- barium metatantalate (P$\bar{3}$1m): mBJ calculated band gap 5.68 eV; vs measured: BaTa2O6 (orthorhombic): band gap 4.1 eV
- Ga$_{4}$Si$_{3}$GeTe$_{4}$ (Cm): r2SCAN+rVV10 average distance from Ge to its 4 nearest neighbors 2.438 Å, average distance from Si to its 4 nearest neighbors 2.410 Å
- metallic rhodium (P6$_{3}$/mmc), +2% biaxial strain in the (0001) plane: DFT-r2SCAN e-ph resistivity at room temperature (I ∥ ab) 10.45 μΩ·cm, c-axis electron-phonon resistivity at room temperature 9.664 μΩ·cm, λ$_{ep}$ 0.517, mean free path of electrons at room temperature 4.612 nm; vs measured: unstrained Rh (Fm-3m): resistivity 4.33 μΩ cm (273 K), electron–phonon coupling constant 0.27 (empirical, from tunnelling, Tc and specific heat); unstrained Rh (fcc, Fm-3m): resistivity 4.33 μΩ cm (273.15 K, ideal resistivity, impurity part subtracted)
- CaLaIrNi (Amm2): DFT-r2SCAN calculated band gap 0.00 eV